Calculated properties

Compound, Space group, Case, Functional, Remark, Result
ZrSi2O6, "C2, No. 5", at the lattice parameters of GeSi2O6, DFT-PBE, -, hole mass (harmonic mean over directions) 2.071 m_e
WMoSe4, -, "2D form, strained +2% along both in-plane axes", GFN1-xTB (tight binding), doubtful, hole mass (harmonic mean over directions) 0.937 m_e
InGaAl2O6, "R3, No. 146", -, DFT-PBEsol, doubtful, hole mass (harmonic mean over directions) 1.924 m_e
InBAlN3, P3m1, -, BLYP, -, hole mass (harmonic mean over directions) 0.571 m_e
MgCdAl4O8, "F-43m, No. 216", -, PBEsol+D3, doubtful, hole mass (harmonic mean over directions) 1.044 m_e
ZnPtO3, Cmcm, at 4 GPa, RPBE, doubtful, hole mass (harmonic mean over directions) 1.437 m_e
alumotantite (AlTaO4), -, -0.5% (001) biaxial strain, DFT-PBEsol, doubtful, hole mass (harmonic mean over directions) 1.454 m_e
K2TaNbO6, R3m, at 6 GPa, DFT-PBE, doubtful, hole mass (harmonic mean over directions) 1.403 m_e
PbZrO3, "Cmcm, No. 63", -, DFT-PBEsol, doubtful, hole mass (harmonic mean over directions) 0.717 m_e
Pb2BiNbO6, "Amm2, No. 38", -3% (010) biaxial strain, DFT-PBE, -, "hole mass (harmonic mean over directions) 0.801 m_e; energy relative to the unstrained cell 7.752 meV/atom; mean in-plane stress, positive in tension -2.343 GPa"
Ca2TiSiO6, "Fm-3m, No. 225", +3% (001) biaxial strain, DFT-r2SCAN, doubtful, hole mass (harmonic mean over directions) 1.109 m_e
In3Ga2Al3P8, Cm, +1.5% biaxial strain in the (001) plane, DFT-r2SCAN, -, "hole mass (harmonic mean over directions) 0.269 m_e; energy relative to the unstrained cell 5.018 meV/atom; mean in-plane stress, positive in tension 2.413 GPa"